Simulation summary

r2SCAN+U run on MnLaSrO4 in Cmcm, #63 finished: formation energy = -3.0 eV per atom
r2SCAN run on MnSrPoO6 in P312, #149 finished: formation energy = -1.8 eV per atom
r2SCAN+rVV10 run on CoPtTe4 in P2/m finished: formation energy = -0.3 eV per atom
r2SCAN+U run on W2NiMgO8 in P1, #1 finished: formation energy = -2.2 eV per atom
r2SCAN+rVV10 run on Bi4HfYCa2 in P2/m, #10 finished: formation energy = -0.8 eV per atom
r2SCAN run on InZrCo2 in Fm-3m, #225 finished: formation energy = -0.3 eV per atom
r2SCAN run on GaIrRhTa in I-4m2, #119 finished: formation energy = -0.7 eV per atom
r2SCAN run on BiHfSc in I4/mmm, #139 finished: formation energy = -0.5 eV per atom
r2SCAN run on Ta4AlSiC2 in P-6m2 finished: formation energy = -0.6 eV per atom
r2SCAN run on BaPa4O10 in I4/mmm finished: formation energy = -3.8 eV per atom
r2SCAN run on Ru2MgGe in Cmcm, #63 finished: formation energy = -0.2 eV per atom
r2SCAN+U run on Np2CaCs3O9 in P3m1, #156 finished: formation energy = -2.6 eV per atom
r2SCAN run on Ni5Co2Hf2 in C2/m, #12 finished: formation energy = -0.4 eV per atom
r2SCAN run on CeW2Si2C in P4/mmm finished: formation energy = -0.4 eV per atom
r2SCAN+rVV10 run on SnRb2As2S6 in P-3, #147 finished: formation energy = -0.8 eV per atom
r2SCAN+rVV10 run on K3USn2Te6 in C2/m finished: formation energy = -0.9 eV per atom